[Co(C4H4O5)(H2O)3]⁰(aq), octahedral, quartet, ligand bound by 1 alcohol OH and 2 carboxyl O, protonated at coordinated alcohol O; ligand, in any protonation state: L-malate by B3LYP-D4/C-PCM with no outer waters => shortest Co–O(carboxyl) bond length 2.047 Å, maximum Co–O(carboxyl) bond distance 2.063 Å, bond length from Co to the ligand's alcohol OH 2.172 Å, d_min(Co–OH2) 2.112 Å, maximum Co–O(water) bond length 2.179 Å